First-principles data

At the HISS level, a Co_{Al}[0] center in cubic Co₂AlSi (Fm-3m) (simulation box of 32 atoms) shows a N(E) within ~0.4 eV of E_F of 0.219 states/eV per atom, a DOS spin polarization near E_F of 21.93 %, a cell spin magnetic moment of 13.56 μB and a highest spin moment of any atom of 1.972 μB.
According to HISS, orthorhombic K₃Ag₂F₇ (Ccce) has a N(E) within ~0.4 eV of E_F of 0.196 states/eV per atom.
At the HSEsol level, a v_{Hf}[0] center (11-fold site) in trigonal Hf₆NiSe₂ (P31m) (simulation box of 27 atoms) shows a N(E) within ~0.4 eV of E_F of 0.475 states/eV per atom.
At the DFT (PBEsol) level, tetragonal MgScPd₆ (P4/mmm) shows a N(E) within ~0.4 eV of E_F of 0.845 states/eV per atom.
According to HSE12s, a Cl_{N} center (site 1 of 4) in tetragonal ZrTi₆N₇ (I4/mmm) (7.14% Cl doping) has a N(E) within ~0.4 eV of E_F of 0.312 states/eV per atom.
According to DFT (r2SCAN), a Va_{N}[0] center in orthorhombic V₃GaN (Cmcm) (simulation box of 30 atoms) has a N(E) within ~0.4 eV of E_F of 0.706 states/eV per atom.
According to DFT (r2SCAN), monoclinic TiV₃C₂AsP (Cm) (remark: doubtful: the average over energy may be far from the value at the Fermi level itself, and can even change the other way) has a N(E) within ~0.4 eV of E_F of 0.392 states/eV per atom.
At the r2SCAN+SOC level, a W_{Sc} center (next to 3 As, 2 S and 1 Sb) in triclinic Sc₆SbAs₃S₂ (P-1) (1 out of 18) shows a N(E) within ~0.4 eV of E_F of 0.327 states/eV per atom.
According to DFT (PBEsol), a Zn_{Pt} center (5-fold site) in orthorhombic CaPt₂GaSi (Cmme) (1 out of 12) has a N(E) within ~0.4 eV of E_F of 0.488 states/eV per atom.
At the DFT (LDA) level, an As_{Ge} center (site 2 of 3) in trigonal IrGe₄ (P3₁21) (1 out of 24) shows a N(E) within ~0.4 eV of E_F of 0.220 states/eV per atom.
At the DFT (LDA) level, Ba2Ag4SbAs3 (C222) shows a N(E) within ~0.4 eV of E_F of 0.303 states/eV per atom.
At the DFT (PBEsol) level, an Y_{La} center (13-fold site) in orthorhombic Mg₄La₂RhAg (Amm2) (1 out of 8) shows a N(E) within ~0.4 eV of E_F of 0.609 states/eV per atom.
At the DFT (r2SCAN) level, S substituting for Se (next to 2 Sn and 1 V) in a sheet of VSnSe4 (12.5% S) shows a N(E) within ~0.4 eV of E_F of 0.354 states/eV per atom, a DOS spin polarization near E_F of 61.55 %, a cell spin magnetic moment of 2.219 μB and a highest spin moment of any atom of 1.341 μB.
According to DFT (r2SCAN), orthorhombic Hf₂ZrCrN₄ (Pmmm) has a N(E) within ~0.4 eV of E_F of 0.311 states/eV per atom, a DOS spin polarization near E_F of 9.86 %, a Hill shear modulus of 162.5 GPa, an E_Hill of 403.1 GPa, a highest spin moment of any atom of 2.752 μB and a Hill-averaged Poisson ratio of 0.240.
At the hybrid DFT (HSE06) level, a Ga_{Au} center in tetragonal Pt₆AuSn (P4/mmm) (1 out of 4) shows a N(E) within ~0.4 eV of E_F of 0.660 states/eV per atom.
At the DFT (PBEsol) level, Si substituting for As (next to 3 Ir and 6 Zr) in ZrIrAs (P31m) (1 in 9) (remark: doubtful: the average over energy may be far from the value at the Fermi level itself, and can even change the other way) shows a N(E) within ~0.4 eV of E_F of 0.593 states/eV per atom.
At the hybrid DFT (HSE06) level, a P_{C} center in tetragonal Hf₃Zr₂CN₄ (I4mm) (1 out of 5) shows a N(E) within ~0.4 eV of E_F of 0.229 states/eV per atom.
At the HISS level, V substituting for Mo in MoAl5 (P6322) (1 in 6) shows a N(E) within ~0.4 eV of E_F of 0.139 states/eV per atom.
At the DFT (r2SCAN) level, a neutral H interstitial in PdAu14In (Amm2) (32-atom cell) shows a N(E) within ~0.4 eV of E_F of 0.273 states/eV per atom.
At the rev-vdW-DF2 level, an Ag_{Au} center (7-fold site) in trigonal YScAu₂Ge₂ (P3m1) (1 out of 8) (remark: doubtful: the average over energy may be far from the value at the Fermi level itself, and can even change the other way) shows a N(E) within ~0.4 eV of E_F of 0.392 states/eV per atom.
At the HISS level, a Be_{Ga} center in Cr₂GaC MAX phase (1 out of 8) shows a N(E) within ~0.4 eV of E_F of 0.206 states/eV per atom.
According to DFT (r2SCAN), orthorhombic Ti₅VGa₆ (Immm) has a N(E) within ~0.4 eV of E_F of 0.605 states/eV per atom.
According to DFT (PBEsol), Ba2Pt4Ga3Sn (P-4m2) has a N(E) within ~0.4 eV of E_F of 0.494 states/eV per atom.
At the r2SCAN-L level, tetragonal Mg₃ScPt₁₂ (P4/mmm) shows a N(E) within ~0.4 eV of E_F of 0.770 states/eV per atom.
At the DFT (r2SCAN) level, hexagonal RhCo₇ (P-6m2) shows a N(E) within ~0.4 eV of E_F of 0.824 states/eV per atom, a DOS spin polarization near E_F of -63.52 % and a highest spin moment of any atom of 1.863 μB.
According to DFT (PBEsol), a Zn_{Al} center in orthorhombic CoNi₃Al₄ (Cmmm) (4.17% Zn doping) has a N(E) within ~0.4 eV of E_F of 0.520 states/eV per atom, a DOS spin polarization near E_F of -0.99 % and a highest spin moment of any atom of 0.354 μB.
According to rev-vdW-DF2, Ni10SnSiSe4 (Cmmm) has a N(E) within ~0.4 eV of E_F of 0.614 states/eV per atom and an enthalpy of mixing ΔH_mix from the I4/mmm end members Ni₅SnSe₂ and Ni₅SiSe₂ of 15.83 meV atom⁻¹.
According to hybrid DFT (HSE06), a v_{N}[0] center (site 2 of 3) in rhombohedral ScHf₄N₅ (R-3m) (simulation box of 30 atoms) has a N(E) within ~0.4 eV of E_F of 0.238 states/eV per atom.
At the DFT (PBEsol) level, a Cd_{Ga} center in tetragonal ZrNbGa (I4/mmm) (1 out of 10) shows a N(E) within ~0.4 eV of E_F of 0.794 states/eV per atom.
At the DFT (r2SCAN) level, an Ag_{Rh} center (site 2 of 3) in tetragonal W₄Rh₅Zn (P4/mmm) (20% Ag doping) shows a N(E) within ~0.4 eV of E_F of 0.557 states/eV per atom.
At the r2SCAN+SOC level, a neutral Au vacancy (site 2 of 3) in Y4Au3Zn (Pmm2) (32-atom cell) shows a N(E) within ~0.4 eV of E_F of 0.749 states/eV per atom.
At the DFT (r2SCAN) level, trigonal Hf₃STe₅ (P3m1) shows a N(E) within ~0.4 eV of E_F of 0.170 states/eV per atom.